{"compound": "Cs2Ni3S4", "space_group": "Fmmm", "method": "SevenNet-0+D3(BJ) (machine-learned potential)", "E_f [eV/atom]": -0.82}
{"compound": "Pt2NiCu5", "space_group": "P-4m2", "method": "r2SCAN meta-GGA", "E_f [eV/atom]": -0.12}
{"compound": "ZnGaNS", "space_group": "Pmc21", "method": "r2SCAN meta-GGA", "E_f [eV/atom]": -0.62}
{"compound": "BaPb4Te2S3", "space_group": "Imm2", "method": "DFT-LDA", "remark": "doubtful: it includes the strain energy of another functional's geometry", "E_f [eV/atom]": -0.76}